DD-PBE0 on HSE06 geometries gives a Tc substitutional on Ge (Tc$_{\mathrm{Ge}}$) in tetragonal GeO$_2$ (charge +1, spin 1, about C2h symmetry, nucleus: Ge with 6 O at 1.85 to 1.91 Å, 3.48 Å from the atom with the most spin, mean of 4 alike) (remark: the ground state is unsure) a ⁷³Ge quadrupolar coupling constant of 15.3 MHz and a N↑ − N↓ in the atom's Voronoi cell of 0.003 electrons.